Simulation summary

Formula	Symmetry	Case	Method	Remark	Result	expt.
VNi3	R-3m	-	r²SCAN	-	calculated bandgap 0.00 eV	-
W3MoGe2Si6	Pm	+3% uniaxial strain along [010]	MACE-MPA-0 (machine-learned potential)	-	mean atomic volume 14.2 Å³ per atom	-
Mg2HgZnSe3S	Cm	-	r²SCAN	-	mean atomic volume 25.1 Å³ per atom	-
NaMoTl2F6	Fm-3m	-	LDA	-	net magnetic moment μ 0.30 μB/atom	-
MgRhSi2	P2_1/m	-	PET-OMat-S (machine-learned potential)	-	isotropic shear modulus μ (Hill approximation) 30.74 GPa; polycrystalline Young's modulus (Hill) 84.37 GPa; polycrystalline Poisson's ratio ν (Hill average) 0.372; polycrystalline longitudinal sound velocity 5.696 km/s; isotropic aggregate V_S 2.567 km/s; Debye temperature Θ_D from the average sound velocity 339.8 K	-
Ta4C3	R-3m	at the lattice parameters of Hf4C3	r²SCAN	-	elastic stiffness coefficient c33 264.2 GPa; elastic stiffness coefficient c44 99.94 GPa; polycrystalline Poisson's ratio ν (Hill average) 0.165; polycrystalline longitudinal sound velocity 4.838 km/s; isotropic aggregate V_S 3.066 km/s; Debye temperature Θ_D from the average sound velocity 414.3 K	-
SrCdSCl2	P2/m	-	TASK	-	effective mass of electrons 0.43 m0	-
C6H16Al2Cl4N2	P-1	+1% [010] uniaxial strain	rVV10	-	mean atomic volume 11.1 Å³ per atom	-
Ta4RuCo7	P2/m	(001) in-plane biaxial strain of +2.4%	GAM	-	DOS within ~0.4 eV of E_F 1.418 states/eV per atom; spin polarisation of the electronic states near the Fermi level -23.68 %; maximum atom-resolved spin moment 1.439 μ_B	-
Ti3GaC	Pm-3m	-1.5% biaxial strain in the (001) plane	r2SCAN-L	-	calculated bandgap 0.00 eV	-
CaLa2SnO6	R-3	-	PBEsol	-	hole eff. mass (directional harmonic avg.) 1.308 m0	-
YAB (YAl3B4O12)	-	pressurized to 12 GPa	HSE06+BSE	-	binding energy E_b of the lowest-energy direct exciton 1.404 eV; lowest optically allowed excitonic transition energy 6.518 eV; 589 nm refractive index with excitonic contributions included 1.822	YAl3B4O12 (R32) at ambient pressure: refractive index = 1.7553 (at 1064 nm, in the basal plane)
In4GaAs5	I-4	-	r²SCAN	-	mean atomic volume 27.2 Å³ per atom	-
WCo2	C2/m	at 3 GPa	r²SCAN	-	mean atomic volume 11.8 Å³ per atom	-
PtSn4S8Se2	P3m1	-	HSE06	doubtful: it includes the strain energy of another functional's geometry	formation energy -0.40 eV atom⁻¹	-
CaCu	Pm-3m	-	r²SCAN	-	elastic stiffness coefficient c44 21.50 GPa; polycrystalline Poisson's ratio ν (Hill average) 0.291; polycrystalline longitudinal sound velocity 4.193 km/s; isotropic aggregate V_S 2.278 km/s; Debye temperature Θ_D from the average sound velocity 269.9 K	-
RhNi2Cu2Al5	P4mm	(001) in-plane biaxial strain of -1%	r²SCAN	-	DOS within ~0.2 eV of E_F 0.319 states/eV per atom; mean in-plane stress σ_∥ (positive = tensile) -1.919 GPa	-
C40 VSi2	P6222	-2% uniaxial strain along [0001]	r²SCAN	-	calculated bandgap 0.00 eV	unstrained VSi2 (P6222): band gap = 0 eV (a metal, no gap)
NaPbRhH6	F-43m	-	MACE-MPA-0 (machine-learned potential)	-	lowest zone-center optical phonon frequency (negative if imaginary) 61.17 cm^-1	-
ScSe5	Cmcm	-	r2SCAN+D3(BJ)	-	calculated bandgap 0.00 eV	-
Sr2Al3GaSe8	Pm	on the lattice of Ba2Al3GaSe8	HSE06	-	calculated bandgap 3.64 eV	-
Li5HF4	R-3m	+4.5% biaxial strain in the (0001) plane, other dimensions held	SG4	-	hole eff. mass (directional harmonic avg.) 1.547 m0; E(ε) − E(0) 12.80 meV atom⁻¹; mean in-plane stress σ_∥ (positive = tensile) 6.006 GPa	-
TiTa2CoAl8	Pmm2	-	PET-OMat-S (machine-learned potential)	-	formation energy -0.29 eV atom⁻¹	-
IrCo2RuSi4	Pmmm	pressurized to 15 GPa	SevenNet-l3i5 (machine-learned potential)	doubtful: it relaxed to a cell whose proportions differ from the given one's by over 8%	mean atomic volume 11.6 Å³ per atom	-
Sc4As2SbSe	P2/m	(001) in-plane biaxial strain of +1.2%	PBEsol	-	DOS within ~0.2 eV of E_F 0.294 states/eV per atom; E(ε) − E(0) 2.590 meV atom⁻¹; mean in-plane stress σ_∥ (positive = tensile) 1.706 GPa	-
Ga7As6Sb	R3m	(0001) in-plane biaxial strain of +3%	r²SCAN	-	ε_zz (z normal to the (0001) plane) -1.214 %	-
FeBi2	I4/mcm	spins up-down-up-down	r²SCAN	doubtful	relative energy ΔE (FM start = 0) 171.6 meV per Fe atom	-
URh2Ge2	I4/mmm	+2.4% [100] uniaxial strain	r²SCAN	-	net magnetic moment μ 0.04 μB/atom	-
SnGeSe2	P21/m	-	rMS-RPBEl	doubtful: it includes the strain energy of another functional's geometry	total energy with respect to the P21/c-ordered phase 8.020 meV atom⁻¹	-
Cd2Pb3S3Se2	Imm2	at the lattice parameters of Cd2Hg3S3Se2	PBEsol	-	hole eff. mass (directional harmonic avg.) 1.241 m0	-
Ta3NbO10	Cm	pressurized to 8 GPa	HSE06	doubtful: the cell's symmetry or starting geometry may have kept it from a lower structure	calculated bandgap 4.00 eV	-
Sb2AsS2	C2/m	(001) in-plane biaxial strain of +2.25%	HSE06+D3	-	calculated bandgap 0.54 eV	-